First-principles data

Within LDA, monoclinic Sn₂Zr₂Se₇Te (Pm) is found to have a density of states within about 0.4 eV of the Fermi level of 0.320 states/eV per atom.

monoclinic Cr₂CdC (Cm) (spin spiral, turn angle 120°) was studied in PBEsol, where its density of states within about 0.4 eV of the Fermi level equals 0.884 states/eV per atom and its energy relative to the parallel start equals 0.362 meV per Cr atom.

Within BEEF-vdW, monoclinic Mn₃Pt₇ (C2/m) (treated as non-magnetic) is found to have a density of states within about 0.4 eV of the Fermi level of 1.673 states/eV per atom.

Within r²SCAN, trigonal IrNi₃Ge₂ (P3m1) is found to have a density of states within about 0.4 eV of the Fermi level of 0.577 states/eV per atom.